In3Cu5O4 (space group C2/m); MACE-MPA-0 (machine-learned potential); shear modulus (Hill average): 6.18 GPa; Young's modulus (Hill average): 17.89 GPa
tetragonal Al2 Co1 Ru1 (space group P4/mmm); SevenNet-0 (machine-learned potential); shear modulus (Hill average): 55.81 GPa; Young's modulus (Hill average): 152.8 GPa; elastic constant C11: 253.2 GPa; elastic constant C12: 169.6 GPa; elastic constant C13: 168.2 GPa; elastic constant C33: 232.1 GPa